Compound	Space group	System	Functional	Remark	Result
Ni2Si (dinickel silicide)	Pnma, #62	Zn diffusing interstitially, lattice constants ordered as b < a < c	r2SCAN	-	Bader atomic charge of zinc in the transition-state configuration 0.07 e; m_Zn at the TS 0 μB; relaxation volume at the saddle point 20.9 Å^3; nearest zinc-nickel distance at the transition state 2.14 Å; nearest zinc-silicon distance at the transition state 2.18 Å
bare GaN(10-10) surface	-	ordered monolayer of the phosphonic acid C18H39O3P (R-PO(OH)2 → RPO3H* + H*, R = octadecyl, H* on a surface anion), molecules packed at 2.43 per nm², 2 to a cell	rev-vdW-DF2	this kind of calculation missed its lab check; such tilts were far too large; protons moved, so the layer isn't quite the equation's product	mean tilt angle θ of the tails relative to the surface normal 63.5 °
anatase-based superlattice with TiO2 and GeO2 layers parallel to the (100) plane	-	2 and 2 cation planes in turn, stress-free, space group Pmna, the ideal anatase cell's axes	LDA	the same calculation in PBEsol on the r2SCAN+rVV10 structure missed its lab check	optical dielectric constant ε_opt (E ∥ a) 5.22; b-axis optical permittivity 5.35; c-axis electronic dielectric constant 5.21
(0001)-oriented β-Si3N4 with 6.0 NH2 and 6.0 NH surface species per nm²	-	band of the antisymmetric deformation of CH3 bonded to O (4 modes per cell) at the reacting site after the step N-H* + SiPh(OMe)3 → N-SiPh(OMe)2* + MeOH, computational cell 1.5 nm² in area	PBEsol	such values missed their lab check in r2SCAN+rVV10; the product may have lower forms	intensity-weighted ⟨ν̃_harm⟩ 1419 cm-1
SnF4(001) surface	-	reaction Sn* + CO(g) → Sn(CO)* at a top Sn atom (originally bonded to 6 F), periodic surface cell, 1.65 nm² in area	r²SCAN+rVV10	not checked against measurements; a state may be metastable	reaction energy for uptake of the ligand 0.25 eV
clean α-Al2O3(0001) surface	-	one impact of a neutral 25 eV Ar atom, incident along the normal, on a line that passes 0.74 Å from O 0.1 Å below the top and 1.36 Å from Al at the top, slab at 0 K, depths below the host's highest atom, negative above it	r²SCAN molecular dynamics	the total energy wasn't well conserved; one trajectory, not a mean	slab kinetic energy at 1.2 fs 0.00 eV; slab kinetic energy at 7.1 fs 0.00 eV; slab kinetic energy at 13 fs 0.00 eV; slab kinetic energy at 18.9 fs 0.17 eV; slab kinetic energy at 26.5 fs 4.00 eV; slab kinetic energy at 43.7 fs 8.99 eV
RuCl4(ads) → RuCl3(ads) + Cl(ads) on Ru(0001) at a NH precoverage of 7.9 nm⁻²	-	slab area 1.02 × 10⁻¹⁴ cm² per cell	harmonic transition-state theory on RPBE//rev-vdW-DF2	no saddle, and the path may rise further; may be too fast, as any rise to the separated fragments isn't counted	log10(k_1/s⁻¹), forward step, T = 200 °C 10.9; log10(k_1/s⁻¹), forward step, T = 300 °C 11.3; log10(k_1/s⁻¹), forward step, T = 400 °C 11.6; common logarithm of the reaction probability per surface collision from the gas phase at 300 °C, layer blocking not included 0.0
AlH(N(CH3)2)2 adsorbed at the RuAl(110) facet with mixed aluminum and ruthenium termination	-	-	r²SCAN+rVV10//rev-vdW-DF2	the same calculation in rev-vdW-DF2 missed its lab check on binding energies; the slab's lower magnetic state isn't used	harmonic ΔG_ads at 200 °C, 10 Pa -2.46 eV; harmonic ΔG_ads at 300 °C, 10 Pa -2.14 eV; harmonic ΔG_ads at 400 °C, 10 Pa -1.83 eV
clean stepped Si(001)-2×1 with rebonded SB steps	-	reaction C2H2(g) → C2H2* (addition to dangling bonds; one C atom bonds to each site) at two neighbouring rebonded atoms at a step's foot (bare Si and bare Si), slab model with a 4.73 nm² lateral cell	rev-vdW-DF2//r²SCAN+rVV10	r2SCAN+rVV10 missed its lab check on barriers; a barrierless path may exist; a higher saddle may lie on the way; a lower path may exist; the saddle may be that of another motion; the steps were kept buckled, though a level form with spins is lower in some methods	E_TS relative to separated reactants -0.70 eV
intermediate in the aqueous oxidation of the Si-Si bond of SiF3-SiH3 (a cluster model of silicon) by H2SO5	-	3 further explicit waters, etchant at 1 mol/L, its parts already together, multistep oxidation; at this point: adduct	ωB97M-V/SMD//B3LYP-D4	-	Si–Si(leaving group) Wiberg bond index 0.86; IAO atomic charge at the Si centre 1.65 e; IAO charge on the leaving Si 0.29 e; bond order (Wiberg) of the new Si–O linkage 0.46
saddle point for the gas-phase SiH3N(CH3)2 + Si2Cl6 → SiH3SiCl3 + SiCl3N(CH3)2 silylation reaction	-	on the singlet potential energy surface	ωB97X-D3(BJ)	-	imaginary frequency magnitude 100 cm-1; total Hirshfeld charge of the reactant 1 fragment 0.17 e
Mg-doped layered hexagonal ZnS (25% of cation sites, layers held flat)	-	fully relaxed Zn36Mg12S48 supercell, one special quasi-random structure	r²SCAN+rVV10	-	CN_eff(Zn) 3.5; mean bond length at Zn sites 2.328 Å; CN_eff(Mg) 4.4; mean bond length at Mg sites 2.484 Å; CN_eff(S) 3.7; mean bond length at S sites 2.363 Å
Co(Me-amd)2 adsorbed on Si-terminated CoSi2(111) precovered with 16.1 Si per nm²	-	1.49 nm² cell, Me-amd: N,N'-dimethylacetamidinate	rev-vdW-DF2	-	smallest bond length between Co of the adsorbate and Si of the surface 2.16 Å; smallest bond length between N of the adsorbate and Si of the surface 1.84 Å; max. C-N bond length (adsorbate) 1.46 Å; C-C bond length of the adsorbed species 1.50 Å; length of the Co–N bond in the adsorbed state 2.03 Å
a parallel bilayer of WGe2N4 in AbBcBbA BcCaCcB stacking	-	sites lettered from the bottom, anions in capitals	r²SCAN+rVV10	not checked against measurements	electrostatic potential difference (vacuum above minus vacuum below) 120.5 mV; difference in mean electrostatic potential at the atomic sites (upper layer minus lower) 118.6 mV; interlayer charge transfer (electrons moved from the lower to the upper layer) -2.18 ×10¹² cm⁻²
gas-phase proton-transfer ligand exchange between RuOF4 and CH3CH(CH3)OH forming RuO(CH3CH(CH3)O)F3 + HF	-	-	PBE0-D3(BJ)//ωB97X-D3(BJ)	the same calculation in ωB97M-V missed its lab check on transition metals' reaction enthalpies	enthalpy change of the reaction at 298 K -59.2 kJ/mol
R3m InGaZnO4 with Ge substituted for 4% of the In atoms (4.9×10²⁰ cm⁻³)	-	crystal with separate Ga and Zn layers, neutral dopants in a periodic supercell, undoped r2SCAN lattice parameters, without SOC	r2SCAN	not checked against measurements	Fermi level relative to the conduction band minimum in the rigid-band model of the undoped host with the same number of electrons 0.788 eV; rigid-band density of states at the Fermi level of the undoped host at the same electron concentration 1.1e+21 per eV per cm³
Hf–N bond scission in Hf(OH)3-NHHf(OH)3 (oxidized Hf nitride surface cluster) by aqueous H2O2 with retention of the O–O bond	-	plus 3 explicit H2O, etchant conc. 1 M, route beginning with attachment of the incoming group to the metal	ωB97M-V/C-PCM//B3LYP-D4	this method missed its lab check; in ωB97M-V/SMD it lies below a neighboring minimum, so is no barrier from that side; includes the metal's uptake of water; the metal may hold too few waters; forms with a further bridge, which can be much lower, were left out	G(TS2) − G(separated reactants) for H transfer at 25 °C -202.9 kJ/mol; Gibbs free energy of TS3 (H transfer) relative to the separated reactants at 25 °C -235.5 kJ/mol
sphalerite-type cadmium telluride	-	pair made of substitutional Br on the Te site and a Cd vacancy, charge -1, atom: Br with 3 Cd at 2.84 Å, part of the defect	r2SCAN	-	ground-state partial charge on bromine from Bader analysis -0.59 e
amorphous InGaZnO_x (In/Ga/Zn molar ratio 1/2/1)	-	O atom (bonded to 1 In and 2 Ga; 2.68 Å from the defect) at interstitial H (charge -1; as H on metal; nearest metals Ga at 1.5 Å, Zn at 2.3 Å, Ga at 3.1 Å, Ga at 3.2 Å and Ga at 3.2 Å)	HSE06 on r²SCAN geometries	such values missed their lab check; a learned potential made the glass; usually not the lowest form at this charge	¹⁷O C_Q 6.27 MHz
reaction Ni(iPr-dad)* → Ni* + iPr-dad* on Ni/Si-terminated NiSi(111)	-	iPr-dad: 1,4-diisopropyl-1,4-diazabutadiene	optB88-vdW//rev-vdW-DF2	the same calculation in rev-vdW-DF2 missed its lab check; the saddle has no imaginary mode on a rigid slab	intrinsic activation energy of the surface step, from the adsorbed reactant 0.90 eV
WOCl4 on Si-terminated tetragonal WSi2(112) with 18.5 preadsorbed W atoms per nm²	-	slab area 1.24 × 10⁻¹⁴ cm² per cell	RPBE//rev-vdW-DF2	the same calculation in rev-vdW-DF2 missed its lab check on clean surfaces; an adsorbed state may be short-lived; it may split as it lands; the layer is metastable	E_ads (negative if bound) -5.39 eV
the reaction Ni(CH2CHCH2)Cp(g) + 7/2 AlH3(N(CH3)3)(g) → NiAl3(s) + 1/2 AlCp(g) + 1/2 CpH(g) + 7/2 N(CH3)3(g) + C2H4(g) + 7/2 H2(g) + CH4(g)	-	-	ωB97M-V with measured sublimation enthalpies and rev-vdW-DF2's formation energy of the solid	this method missed its lab check	ΔH_rxn(298 K) -2.79 eV
bare 4H-SiC(11-20)	-	intact adsorbed EtSH, surface concentration Γ = 0.93 nm⁻²	r²SCAN on r²SCAN+rVV10 geometries	at best metastable, as a reacted form is lower	vacuum level (VL) shift due to the adsorbate, referenced to the adsorbate-free surface -1.19 eV
a-In-Sn-Zn-O (In:Sn:Zn = 3:1:2) containing an H_i defect	-	O-In2Sn1 sites, averaged	r2SCAN	a learned potential made the glass; not checked against measurements	relative energy with respect to the average oxygen site, charge +1 -0.17 eV